First-principles data

When MoNi2Ge2Si4 (C222) is calculated with PET-OMat-S (machine-learned potential) (remark: without LO-TO splitting), the top zone-centre optical mode is 391 cm^-1.